DFT results

Task: estimate the PBEsol+DMFT result for Ti2TaSn in P42/mmc.
Answer: theoretical VBM–CBM gap 0.00 eV

Q: What does HSE give for CsAuSe2 in P4/mbm?
A: The theoretical VBM–CBM gap is 1.84 eV.

Task: estimate the DD-r2SCANH result for NaAs4N3O6 in P6/mmm.
Answer: theoretical VBM–CBM gap 5.53 eV

Q: What does HSE06+D3(BJ) give for C12H16NiO2S8 in P-1 (at 4 GPa)?
A: The theoretical VBM–CBM gap is 0.78 eV.

Task: estimate the sX-LDA result for Pd2Pt2Al in I4/mmm.
Answer: theoretical VBM–CBM gap 0.00 eV

Q: What does HSE give for RaMoF6 in R-3m (+2% biaxial strain in the (11-20) plane, other dimensions held)?
A: The theoretical VBM–CBM gap is 2.23 eV.

Task: estimate the GGA-PBEsol result for Ta2IrAl5 in C2/m.
Answer: theoretical VBM–CBM gap 0.00 eV

Task: estimate the HSE06@PBE result for KH2PO3Se in Cm.
Answer: theoretical VBM–CBM gap 5.13 eV

Q: What does HSE give for ZrGeSiN4 in Imma (+0.5% biaxial strain in the (001) plane)?
A: The theoretical VBM–CBM gap is 1.61 eV.

Task: estimate the DD-r2SCANH result for X2-scandium monosilicate (+1.5% biaxial strain in the (001) plane).
Answer: theoretical VBM–CBM gap 7.42 eV

Q: What does r²SCAN give for CsAgS3 in C2/c?
A: The theoretical VBM–CBM gap is 1.57 eV.

Q: What does r2SCAN+D3(BJ) give for TaSn3SSe7 in P3m1 (+0.5% biaxial strain in the (0001) plane)?
A: The theoretical VBM–CBM gap is 0.00 eV.

Task: estimate the DD-RSH-CAM result for C2H18CdN2O12S2 in P-1 (+1.6% biaxial strain in the (001) plane).
Answer: theoretical VBM–CBM gap 9.85 eV

Q: What does HSE give for WAl5 in R32 (+2% biaxial strain in the (10-10) plane)?
A: The theoretical VBM–CBM gap is 0.00 eV.

Task: estimate the HSE result for Sn2HgBi2 in I4/mmm.
Answer: theoretical VBM–CBM gap 0.00 eV

As measured, unstrained La2Sn2O7 (pyrochlore, Fd-3m) has a band gap of 4.5 eV.
Q: What does HSEsol give for La2Sn2O7 in Fd-3m (+1.5% uniaxial strain along [110])?
A: The theoretical VBM–CBM gap is 4.26 eV.

Q: What does r2SCAN+rVV10 give for AgTlGeF6 in F-43m?
A: The theoretical VBM–CBM gap is 3.46 eV.

Task: estimate the HSE result for TaMnPd6 in P-6m2.
Answer: theoretical VBM–CBM gap 0.00 eV

Q: What does r²SCAN give for La2Ir3GaSi4 in P-4m2 (at 3 GPa)?
A: The theoretical VBM–CBM gap is 0.00 eV.

Q: What does PBEsol+DMFT give for inverse Heusler Mn2CoGe in F-43m (-0.75% biaxial strain in the (001) plane)?
A: The theoretical VBM–CBM gap is 0.00 eV.

Q: What does DD-r2SCANH give for B2Br3I3 in P-6 (at 1 GPa)?
A: The theoretical VBM–CBM gap is 4.61 eV.

Task: estimate the r2SCANh result for PbZn3Se2Te2 in Pmm2.
Answer: theoretical VBM–CBM gap 1.40 eV

Q: What does LDA give for Hf4SnS9Se in P3m1 (at 2 GPa)?
A: The theoretical VBM–CBM gap is 0.26 eV.

Q: What does r²SCAN give for Sc3ZrNi2 in P4/mmm?
A: The theoretical VBM–CBM gap is 0.00 eV.